Calculated properties

With r²SCAN, we obtain for La2Zr2BiPb intermetallic in Imma, No. 74 an avg. distance from Pb to its 9 NNs of 3.257 Å.